Simulation summary

a wurtzite Zn0.67Mg0.33O(0001) capacitor with short-circuited Ta(110) electrodes (8-cation-plane film, ordering with zigzag chains of the rarer cation, bcc Ta electrodes strained to the film lattice, single-domain polarization) was studied in r²SCAN+rVV10 (remark: not checked against measurements; an interface reacted), where its through-thickness strain in the middle of the film relative to bulk strained to the same in-plane lattice equals 0.0 %.